Calculated properties

* Sn_Se in free-standing monolayer 1T-PtSe$_{2}$: HSE06 lowest-energy charge state for a mid-gap Fermi level 0.00 e, highest accessible stable charge state q 1 e, lowest stable charge state -1 e
* Ti_Mo defect in a free-standing 2H-MoS$_{2}$ monolayer: HSE06 lowest-energy charge state for a mid-gap Fermi level -1 e, highest accessible stable charge state q 0.00 e, lowest stable charge state -2 e
* Mn on Se's site in free-standing monolayer 2H-WSe2: r2SCAN+rVV10 lowest-energy charge state for a mid-gap Fermi level 0.00 e
* a vacancy of W beside a vacancy of S in free-standing monolayer 2H-WS2: HSE06 (remark: a charge is only barely stable) lowest-energy charge state for a mid-gap Fermi level 0.00 e, highest accessible stable charge state q 0.00 e, lowest stable charge state -2 e